Computed values

Compound; Space group; System; Method; Result
ScOBr; -; Va_Br[0] in a sheet, periodic cell with 24 atoms; LDA; "theoretical widest DOS gap near the Fermi level E_F 2.751 eV; theoretical HOMO-LUMO energy gap ΔE_HL 0.029 eV"
Mg3CdSn2O8; C2/m; Al substituting for Sn, 1 in 4; RS-DDH; "theoretical widest DOS gap near the Fermi level E_F 2.461 eV; net magnetic moment of the simulation cell (spin only) 1 Bohr magnetons; maximum local spin moment 0.232 Bohr magnetons"